{"compound": "VBeAl2", "space_group": "#139", "method": "r2SCAN", "V/N [Å3/atom]": 13.2}